r²SCAN run on N_C near the interface of SiO₂ with the polar (0001) and (000-1) faces of 4H-SiC, 3.9 Å into the 4H-SiC from interface 1, the Si face, (0001), of 4H-SiC against SiO2, at a site bonded to 4 Si (remark: one site in one model; one charge is only metastable; a charge may be bound only by the small cell; the same calculation in HSE06 missed its lab check) finished: ε(+1/0) − E_VBM, 4H-SiC = 2.81 eV, ε(0/-1) − E_VBM, 4H-SiC = 2.65 eV